Benchmark for cotunnite (PbCl2)

Electronic dielectric constant. Calculations give 5.195 with PBEsol, 4.72 with r2SCAN and r2SCAN+rVV10, 4.96 with r2SCAN shifted to the HSE06 gap + SOC, 4.55 with HSE06, 4.75 with r2SCAN+rVV10 shifted to the HSE06 gap and 4.72 with r2SCAN. Measurements give 4.5 (square of refractive index).

Debye temperature. Calculations give 165 K with r2SCAN+rVV10, 148 K with PBEsol, 154.8 K with r2SCAN and 141.7 K with PET-OMAD-S (machine-learned potential). Experiment gives 148.7 K (orthorhombic, single crystal, 298 K, from elastic constants, isotropic Hill average from single-crystal elastic constants, Brillouin scattering).

Cohesive energy. Calculations give 3.2 eV/atom with r2SCAN, 3.12 eV/atom with RPA, on the r2SCAN+rVV10 structure, 3.37 eV/atom with r2SCAN+rVV10 and 3.37 eV/atom with diffusion Monte Carlo, on the r2SCAN+rVV10 structure. In the lab it is 2.7 eV per atom.